Crystal	Space group	System	Method	Remark	Result
Mn$_2$SnS$_4$	#65	P on the S site (5-fold site), 1/16 substitution	HSE06	-	calculated largest energy gap near the Fermi level 0.912 eV; calculated E$_{LUMO}$ − E$_{HOMO}$ 0.000 eV
Mn$_3$WO$_6$	#146	neutral O vacancy (site 2 of 2), 40 atoms/cell	DD-RSH-CAM	doubtful	calculated largest energy gap near the Fermi level 1.818 eV
CsAgSiAs$_2$	#12	neutral As vacancy, 30 atoms/cell	PBEsol	-	calculated largest energy gap near the Fermi level 0.385 eV; calculated E$_{LUMO}$ − E$_{HOMO}$ 0.000 eV
InGa$_2$As$_3$	#25	neutral Ga vacancy (site 2 of 3), 24 atoms/cell	r2SCAN	-	calculated largest energy gap near the Fermi level 0.270 eV; calculated E$_{LUMO}$ − E$_{HOMO}$ 0.000 eV